Computed values

Compound	Case	Theory	Remark	Result
amorphous SiO₂ (densified)	one NH3 molecule, at one cell's lowest site, centred 1.84 Å from the nearest atom of the undisturbed glass, closest contact H to O 1.84 Å, at rest	r²SCAN+rVV10	the glass is a bond-switching model	harmonic wavenumber of the guest with the glass held still (7th highest mode) 880 cm-1; harmonic wavenumber of the guest with the glass held still (8th highest mode) 810 cm-1; harmonic wavenumber of the guest with the glass held still (9th highest mode) 510 cm-1; harmonic wavenumber of the guest with the glass held still (10th highest mode) 360 cm-1; harmonic wavenumber of the guest with the glass held still (11th highest mode) 330 cm-1; harmonic wavenumber of the guest with the glass held still (12th highest mode) 140 cm-1
porous OSG (SiCOH) with CH3/Si = 2/3 (Si₂₇C₁₈O₄₅H₅₄ cell)	one HCl molecule, at one cell's lowest site, centred 3.01 Å from the nearest atom of the undisturbed glass, closest contact H to O 1.78 Å, at rest	r²SCAN+rVV10	the glass is a bond-switching model	harmonic wavenumber of the guest with the glass held still (highest mode) 2520 cm-1; harmonic wavenumber of the guest with the glass held still (2nd highest mode) 570 cm-1; harmonic wavenumber of the guest with the glass held still (3rd highest mode) 490 cm-1; harmonic wavenumber of the guest with the glass held still (4th highest mode) 110 cm-1; harmonic wavenumber of the guest with the glass held still (5th highest mode) 50 cm-1; harmonic wavenumber of the guest with the glass held still (6th highest mode) 20 cm-1
methylated silica glass (SiCOH) with three Si atoms per methyl group (simulation cell Si₃₀C₁₀O₅₅H₃₀)	one CH4 molecule, at one cell's lowest site, centred 3.07 Å from the nearest atom of the undisturbed glass, closest contact H to H 2.87 Å, at rest	r²SCAN+rVV10	the glass is a bond-switching model	harmonic wavenumber of the guest with the glass held still (7th highest mode) 1310 cm-1; harmonic wavenumber of the guest with the glass held still (8th highest mode) 1310 cm-1; harmonic wavenumber of the guest with the glass held still (9th highest mode) 1310 cm-1; harmonic wavenumber of the guest with the glass held still (10th highest mode) 120 cm-1
a-C:H with 36 at.% H (modeled as C₉₆H₅₄)	one H2O molecule, at one cell's lowest site, centred 2.55 Å from the nearest atom of the undisturbed glass, closest contact H to H 2.18 Å, at rest	r²SCAN+rVV10	the glass is a bond-switching model; for the intact gas, which may also react with the glass	harmonic wavenumber of the guest with the glass held still (highest mode) 3760 cm-1; harmonic wavenumber of the guest with the glass held still (2nd highest mode) 3670 cm-1; harmonic wavenumber of the guest with the glass held still (3rd highest mode) 1610 cm-1; harmonic wavenumber of the guest with the glass held still (4th highest mode) 410 cm-1; harmonic wavenumber of the guest with the glass held still (5th highest mode) 360 cm-1; harmonic wavenumber of the guest with the glass held still (6th highest mode) 240 cm-1
amorphous SiCN:H dielectric whose H atomic fraction is 21% (represented by Si₄₆N₃₂C₂₆H₂₈)	one N2 molecule, at one cell's lowest site, centred 2.18 Å from the nearest atom of the undisturbed glass, closest contact N to H 2.21 Å, at rest	r²SCAN+rVV10	the glass is a bond-switching model; for the intact gas, which may also react with the glass	harmonic wavenumber of the guest with the glass held still (highest mode) 2450 cm-1; harmonic wavenumber of the guest with the glass held still (2nd highest mode) 200 cm-1; harmonic wavenumber of the guest with the glass held still (3rd highest mode) 190 cm-1; harmonic wavenumber of the guest with the glass held still (4th highest mode) 160 cm-1; harmonic wavenumber of the guest with the glass held still (5th highest mode) 130 cm-1; harmonic wavenumber of the guest with the glass held still (6th highest mode) 90 cm-1
amorphous Si₅₂N₅₆H₁₆ (a model of Si-rich SiN:H at 13 at.% H concentration)	one H2O molecule, at one cell's lowest site, centred 2.16 Å from the nearest atom of the undisturbed glass, closest contact H to N 1.86 Å, at rest	r²SCAN+rVV10	the glass is a bond-switching model; for the intact gas, which may also react with the glass	harmonic wavenumber of the guest with the glass held still (highest mode) 3740 cm-1; harmonic wavenumber of the guest with the glass held still (2nd highest mode) 3380 cm-1; harmonic wavenumber of the guest with the glass held still (3rd highest mode) 1610 cm-1; harmonic wavenumber of the guest with the glass held still (4th highest mode) 700 cm-1; harmonic wavenumber of the guest with the glass held still (5th highest mode) 490 cm-1; harmonic wavenumber of the guest with the glass held still (6th highest mode) 340 cm-1
non-crystalline SiBCN with 8 atom % H (represented by Si₂₈B₂₄N₅₄C₈H₁₀)	one H2O molecule, at one cell's lowest site, centred 1.93 Å from the nearest atom of the undisturbed glass, closest contact H to N 1.58 Å, at rest	r²SCAN+rVV10	the glass is a bond-switching model; for the intact gas, which may also react with the glass	harmonic wavenumber of the guest with the glass held still (7th highest mode) 510 cm-1; harmonic wavenumber of the guest with the glass held still (8th highest mode) 350 cm-1; harmonic wavenumber of the guest with the glass held still (9th highest mode) 210 cm-1
Si₄O₅N₂ in non-crystalline form	one H2 molecule, at one cell's bottleneck, in a ring of 7 Si, 3 N and 4 O atoms, centred 2.22 Å from the nearest atom of the undisturbed glass, closest contact H to O 2.25 Å, at the transition state	r²SCAN+rVV10	a learned potential made the glass	harmonic wavenumber of the guest with the glass held still (highest mode) 4400 cm-1; harmonic wavenumber of the guest with the glass held still (2nd highest mode) 720 cm-1; harmonic wavenumber of the guest with the glass held still (3rd highest mode) 560 cm-1; harmonic wavenumber of the guest with the glass held still (4th highest mode) 420 cm-1; harmonic wavenumber of the guest with the glass held still (5th highest mode) 280 cm-1
amorphous SiCN:H dielectric whose H atomic fraction is 39% (represented by Si₃₆N₂₂C₂₈H₅₄)	one H2 molecule, at one cell's lowest site, centred 2.32 Å from the nearest atom of the undisturbed glass, closest contact H to H 2.29 Å, at rest	r²SCAN+rVV10	the glass is a bond-switching model	harmonic wavenumber of the guest with the glass held still (highest mode) 4330 cm-1; harmonic wavenumber of the guest with the glass held still (2nd highest mode) 310 cm-1; harmonic wavenumber of the guest with the glass held still (3rd highest mode) 280 cm-1; harmonic wavenumber of the guest with the glass held still (4th highest mode) 250 cm-1; harmonic wavenumber of the guest with the glass held still (5th highest mode) 210 cm-1
P-doped amorphous SiO2 (PSG) with eight Si atoms for every P atom (simulation cell Si₃₂P₄O₇₄)	one NH3 molecule, at one cell's bottleneck, in a ring of 8 Si and 8 O atoms, centred 1.89 Å from the nearest atom of the undisturbed glass, closest contact H to O 1.95 Å, at the transition state	r²SCAN+rVV10	the glass is a bond-switching model; a lower path may be missing	harmonic wavenumber of the guest with the glass held still (highest mode) 3570 cm-1; harmonic wavenumber of the guest with the glass held still (2nd highest mode) 3530 cm-1; harmonic wavenumber of the guest with the glass held still (3rd highest mode) 3420 cm-1; harmonic wavenumber of the guest with the glass held still (4th highest mode) 1670 cm-1; harmonic wavenumber of the guest with the glass held still (5th highest mode) 1650 cm-1; harmonic wavenumber of the guest with the glass held still (6th highest mode) 1210 cm-1
non-crystalline SiO₂ with 1 mol of OH per 6 mol of Si (simulation cell Si₃₆O₇₅H₆)	one H2 molecule, at one cell's lowest site, centred 2.58 Å from the nearest atom of the undisturbed glass, closest contact H to H 2.48 Å, at rest	r²SCAN+rVV10	the glass is a bond-switching model	harmonic wavenumber of the guest with the glass held still (highest mode) 4350 cm-1; harmonic wavenumber of the guest with the glass held still (2nd highest mode) 330 cm-1; harmonic wavenumber of the guest with the glass held still (3rd highest mode) 260 cm-1; harmonic wavenumber of the guest with the glass held still (4th highest mode) 190 cm-1; harmonic wavenumber of the guest with the glass held still (5th highest mode) 130 cm-1
amorphous ZrO2	one H2O molecule, at one cell's lowest site, centred 1.95 Å from the nearest atom of the undisturbed glass, closest contact H to O 1.36 Å, at rest	r²SCAN+rVV10	a learned potential made the glass; bonds of the glass change; for the intact gas, which may also react with the glass	harmonic wavenumber of the guest with the glass held still (highest mode) 2940 cm-1; harmonic wavenumber of the guest with the glass held still (2nd highest mode) 2050 cm-1; harmonic wavenumber of the guest with the glass held still (3rd highest mode) 1660 cm-1; harmonic wavenumber of the guest with the glass held still (4th highest mode) 1160 cm-1; harmonic wavenumber of the guest with the glass held still (5th highest mode) 990 cm-1; harmonic wavenumber of the guest with the glass held still (6th highest mode) 930 cm-1